DFT results

compound; system; functional; remark; E_seg vs. substitutional solute in bulk Mo (E_seg < 0: segregation favored) [eV]
Ga at the Σ19 (116)[1-10] symmetric tilt grain boundary in bcc Mo; on the most open Mo site of the GB, 1 solute/0.61 nm²; r2SCAN; this method missed its lab check; -0.25
Ca at the Mo(001)/TiN(001) coincidence interface; substituting for Mo 1.2 Å from the interface plane, one solute atom per 0.79 nm², matched at 8:9 surface cells, rotated by 45°, TiN strained by -0.7% and -0.7%; r2SCAN; "not checked against measurements; an idealized interface, with no sites tried inside the TiN"; -1.92